compound	case	theory	remark	E(adsorbed products) − E(separated reactants) [eV]	reaction energy from the separated reactants to the separated products [eV]	desorption energy of the gaseous by-product [eV]
amorphous Al2O3 surface bearing 7.2 OH groups per nm²	reaction O-H* + BCl3 → O-BCl2* + HCl, 1.11 nm² of surface per supercell	r²SCAN+rVV10	not checked against measurements; one patch of a glass that a learned potential made; other bonds change too; the slab has a lower form	-1.71	-1.13	0.58